DFT results

At the PBEsol level, Ta₂MnSe₄ in C2/m, monoclinic shows a magnetic moment of 0.64 Bohr magnetons per atom.
According to r²SCAN, Al₂Pt₄MnCr in P4/mmm, tetragonal (in the unit cell of CrMnRh₄Al₂) has a magnetic moment of 1.03 Bohr magnetons per atom.
At the HSE03 level, V₂KS₂O in P4/mmm, tetragonal (+0.8% (001) biaxial strain) shows a magnetic moment of 0.00 Bohr magnetons per atom.
According to OFR2, GaZnCo₂Ir₂Ti₂ in P-4m2, tetragonal has a magnetic moment of 0.13 Bohr magnetons per atom.
At the PBEsol+SOC level, Co₂Np in Fd-3m, cubic (+2.25% (001) biaxial strain) shows a magnetic moment of 0.00 Bohr magnetons per atom.
At the r²SCAN-L level, ordered FeCo₂In₀.₇₅Ga₀.₂₅ in Pm-3m, cubic shows a magnetic moment of 1.26 Bohr magnetons per atom.
According to r²SCAN, FeGe2 in I4/mcm (+1.5% uniaxial strain along [001]) has a magnetic moment of 0.57 Bohr magnetons per atom.
According to PBEsol, Pd₅MnSi in P4/mmm, tetragonal has a magnetic moment of 0.57 Bohr magnetons per atom.
At the LDA+U level, FeInB₂O₆ in R-3, rhombohedral (parallel magnetic moments) shows a magnetic moment of 0.50 Bohr magnetons per atom.
According to PBEsol, ZrMnPt2 in I-4m2 (spins 120° spiral) has a magnetic moment of 0.00 Bohr magnetons per atom.
At the PBEsol level, MnPdRhFe in I-4m2, tetragonal shows a magnetic moment of 0.03 Bohr magnetons per atom.
At the HSE06 level, UAs2 in Pnma (+3.6% biaxial strain in the (100) plane) shows a magnetic moment of 0.67 Bohr magnetons per atom.
At the PBEsol level, CoNi₄Pt₅ in P4/mmm, tetragonal shows a magnetic moment of 0.59 Bohr magnetons per atom.
At the PBEsol level, Cu₃Co₅ in R-3m, rhombohedral (+2.25% (0001) biaxial strain, out-of-plane dimension fixed) shows a magnetic moment of 1.07 Bohr magnetons per atom.
At the HSE06 level, LiCa2RuO6 in I4/m (-0.8% uniaxial strain along [110]) shows a magnetic moment of 0.10 Bohr magnetons per atom.
At the r²SCAN level, NbZr₂CrN₄ in I-4m2, tetragonal ((110)-layered antiferromagnetic order) shows a magnetic moment of 0.00 Bohr magnetons per atom.
According to PBEsol+SOC, Mg2Sc2Co in I4/mmm (at 8 GPa) (remark: doubtful: the k-mesh, or the interpolation on it, may be too coarse) has a magnetic moment of 0.11 Bohr magnetons per atom.
At the HSE06 level, MnPdNi4 in F-43m (spins tetrahedral) shows a magnetic moment of 0.00 Bohr magnetons per atom.
At the PBEsol level, Ca2Co3Ag in R-3m shows a magnetic moment of 0.58 Bohr magnetons per atom.
According to PBEsol, CuNi₄Pt₃ in I4/mmm, tetragonal has a magnetic moment of 0.40 Bohr magnetons per atom.
At the HSE06+D3(BJ) level, CuF₂ in Cmce, orthorhombic (remark: not the ground state) shows a magnetic moment of 0.33 Bohr magnetons per atom.
According to BLYP, RuCs₂Cl₂Br₄ in I4/mmm, tetragonal has a magnetic moment of 0.22 Bohr magnetons per atom.
According to PBEsol, CuNiRh₄ in P3m1, trigonal has a magnetic moment of 0.25 Bohr magnetons per atom.
According to r²SCAN, NiPdPt₄ in Cmmm, orthorhombic has a magnetic moment of 0.33 Bohr magnetons per atom.
At the r²SCAN level, Al₃AgMn₂ in P4/mmm, tetragonal (-4.5% [001] uniaxial strain, lateral dimensions fixed) shows a magnetic moment of 0.93 Bohr magnetons per atom.
According to WC, MnCo in Pm-3m (+3% uniaxial strain along [001]) has a magnetic moment of 1.99 Bohr magnetons per atom.
At the PBEsol level, RhCo₃Ru₂ in Pmm2, orthorhombic (remark: doubtful: two programs disagree under PBEsol) shows a magnetic moment of 0.62 Bohr magnetons per atom.
According to MVS, AgFe₈ in I4/mmm, tetragonal has a magnetic moment of 2.44 Bohr magnetons per atom.
According to HSE06, Nb₂MnSe₆ in C2/m, monoclinic (remark: not the ground state) has a magnetic moment of 0.34 Bohr magnetons per atom.
At the HSE06 level, natrochalcite-type RbH₃Cu₂S₂O₁₀ (remark: not the ground state) shows a magnetic moment of 0.11 Bohr magnetons per atom.
At the LDA level, WCrPb₂O₆ in Fm-3m, cubic shows a magnetic moment of 0.20 Bohr magnetons per atom.
At the r²SCAN+SOC level, Ni₅Co in C2/m, monoclinic shows a magnetic moment of 0.89 Bohr magnetons per atom.